When the (010) CuScCaSe3 surface (P21/m) (slab thickness = 7.7 Å) is calculated with r2SCAN+D3(BJ), the E_surf is 0.95 J/m².
We ran MACE-MPA-0 (machine-learned potential) on the (11-20) surface of Zr2PtPdGa2 (P-6m2) (8.9 Å film) and found that its E_surf is 1.62 J/m².
When the (11-20) ZnPtBa surface (P63/mmc) (slab thickness = 8.8 Å) is calculated with r²SCAN, the E_surf is 0.73 J/m².
We ran PET-OMat-S (machine-learned potential) on the (010) surface of Zr3Pt3ZnAl2 (Amm2) (6.1 Å film) and found that its E_surf is 1.86 J/m².
We ran CHGNet 0.3.0 (machine-learned potential) on the (001) rock-salt CrN surface (Fm-3m) (slab thickness = 6.1 Å) (remark: not the ground state) and found that its E_surf is 0.38 J/m².
We ran GGA-PBEsol on the (001) NaCl-type GaTe surface (slab thickness = 14.5 Å) (remark: doubtful) and found that its E_surf is 0.33 J/m².
We ran LDA on the (100) stannite-type CdCu2SiTe4 surface (slab thickness = 12.2 Å) (remark: doubtful: it includes the strain energy of another functional's geometry) and found that its E_surf is 0.76 J/m².
We ran HSE on the (11-20) surface of Ta3WC3 (R3m) (4.6 Å film) (remark: doubtful: it includes the strain energy of another functional's geometry) and found that its E_surf is 3.39 J/m².